DFT results

compound & symmetry & case & theory & remark & result \\
\hline
Y9Al3N2 & P-3m1 & neutral Al-on-N antisite, 28-atom cell, from the pure elements & LDA & doubtful: it includes the strain energy of another functional's geometry & defect formation enthalpy ΔH_f 7.0 eV \\
tetragonal BeCd4Te5 & #82 & Tl_Cd, 1 in every 12 substituted & PBEsol+D3(BJ) & doubtful: the moment doesn't fit the electron count, so bands are partly filled on this k-mesh & computed largest eigenvalue gap in the neighborhood of the Fermi level 0.474 eV; computed E_gap (HOMO-LUMO) 0.000 eV \\
anticotunnite Li2O & - & Si_Li (4-fold site), 1 in every 32 substituted & r2SCAN & - & substitution energy E_sub 4.2 eV \\
monoclinic RbTlO & #12 & (010)-oriented surface, 11.0 Å thin film & HISS+SOC & - & ionization potential 3.7 eV \\
CdHgSTe & Pm & neutral Te-on-S antisite (next to 2 Cd and 2 Hg), 24-atom cell, from the pure elements & HSE06 & doubtful: it includes the strain energy of another functional's geometry & defect formation enthalpy ΔH_f 0.2 eV \\
orthorhombic Y3GaSi3 & #44 & (100)-oriented surface, 9.7 Å thin film & HISS & - & electronic density of states near the Fermi level (within about 0.2 eV) 0.484 states/eV per atom \\
monoclinic Ti2Nb3N5 & #12 & (001)-oriented surface, 9.7 Å thin film & r²SCAN+SOC & doubtful: it includes the strain energy of another functional's geometry & E_surf 2.0 J/m² \\
tetragonal HfTaSe & #129 & - & rVV10 & - & electronic density of states near the Fermi level (within about 0.4 eV) 0.604 states/eV per atom \\
rhombohedral Zr4O & #148 & neutral v_O (site 2 of 2), supercell size: 30 atoms, chemical potential limit: Zr-rich & HSE06 & doubtful: it includes the strain energy of another functional's geometry & defect formation enthalpy ΔH_f 0.1 eV \\
trigonal TaPt2S3Se3 & #156 & neutral v_Pt (site 2 of 2), cell size N_atoms = 36 & r²SCAN+D3(BJ) & - & mean radial displacement of the defect's first coordination shell (positive outward) -0.165 Å; largest host-atom relaxation distance 0.910 Å \\
monoclinic MgCd2ZnTe4 & #6 & Ag_Zn, 1 in every 4 substituted & PBEsol & - & a 7.813 Å; b lattice parameter 4.514 Å; lattice parameter c 7.846 Å; mean dopant–neighbour distance over the 4 closest atoms 2.753 Å; per-atom volume change ΔV/V_0 0.288 % \\
rhombohedral Al5PAsSb3 & #160 & Ge_Al (next to 3 P and 1 Sb), 1 in every 20 substituted & r2SCAN & - & substitution energy E_sub 1.7 eV \\
B2 VRu & #221 & Sb_V, 1 in every 16 substituted & r2SCAN & doubtful: the cells may be in different spin or electronic states, so their differences needn't come from the stated change & electronic density of states near the Fermi level (within about 0.4 eV) 0.985 states/eV per atom \\
tetragonal Ag2HgBr4 & #121 & (101)-oriented surface, 16.1 Å thin film & r²SCAN+SOC & - & EA 5.0 eV \\
Ti3Fe4Ga & P4/mmm & (110) surface, 4.1 Å film & PBEsol & doubtful & net magnetic moment μ 0.5 Bohr magnetons per atom \\
trigonal Y2CI2 & #164 & ultrathin sheet, 2-layer-thick film & rVV10 & - & EA 4.7 eV \\